| Formula | System | Functional | Remark | Result |
|---|---|---|---|---|
| InGaZnO4 in a low-density amorphous state at 5.24 g/cm³ | O atom (neighbours Ga at 2.05 Å (which has 5 O), In at 2.16 Å (5 O), In at 2.21 Å (4 O), In at 2.23 Å (5 O); 2.44 Å from the defect) at an O vacancy (charge 0; the missing O was bonded to 2 In and 1 Ga; nearest metals In at 2.4 Å, In at 2.5 Å, Ga at 3.1 Å, Ga at 3.4 Å and In at 3.5 Å), 1 eV broadening, energy scale calibrated to ZnO's measured peak | LAK with a full core hole on r²SCAN geometries | such values missed their lab check; a learned potential made the glass | oxygen K-edge XAS onset (0.25 Mb cross-section threshold) 531.78 eV; O K-edge XAS centroid (528–548 eV) 538.25 eV; O K-edge NEXAFS peak position (1st of 3) 533.6 eV; O K-edge XAS peak position (peak 2 of 3) 537.0 eV; energy of the 3rd of 3 absorption maxima at the oxygen K edge 542.2 eV |
| amorphous In-Ga-O with In:Ga = 1:2 | mean spectrum of 64 random O atoms, defect-free, 1 eV broadening, energy scale calibrated to ZnO's measured peak | r²SCAN with half a core hole | such values missed their lab check; a learned potential made the glass | oxygen K-edge XAS onset (0.25 Mb cross-section threshold) 532.20 eV; O K-edge XAS centroid (528–548 eV) 539.03 eV; X-ray energy at which the O K-edge absorption has its only peak 535.0 eV |